Simulation summary

* D022 VAl3 (100), 3.8 Å thick film: vdW-DF work function 4.07 eV
* 2H Cu3Al martensite (001), 9.1 Å thick film: r2SCAN meta-GGA work function 4.58 eV
* ThNi, (100) film, about 14 Å thick, with Hf for the outermost Th: DFT (PBEsol) work function 3.33 eV
* TiNbAl6 (010) in C2/m, #12, 7.7 Å thick film: DFT (PBE) work function 4.35 eV
* Nb2C (10-10) in P-3m1, #164, 16.3 Å thick film: revPBE work function 2.58 eV
* fluorite-type ScH2 (110), 8.4 Å thick film: DFT (PBEsol) work function 2.25 eV
* MnP-type NiSi (010) in Pnma, #62, 6.8 Å thick film: DFT (PBE) work function 4.77 eV [experiment: NiSi (Pnma): work function 4.7 eV]
* Pt2Mo-type MoNi2 in Immm, (110) surface, 10.5 Å film: DFT (PBE) work function 4.98 eV
* SnBi (100) in I-4m2, #119, 15.5 Å thick film: DFT (PBEsol) work function 4.07 eV
* E-phase TiNiSi (100), 12.2 Å thick film: r2SCAN meta-GGA work function 4.78 eV
* CoNiGeSi in Pmn21, (010) surface, 10.5 Å film: optB86b-vdW work function 4.81 eV
* Li2Si (11-20) in R-3m, #166, 4.3 Å thick film: PBE+D3(BJ) work function 2.85 eV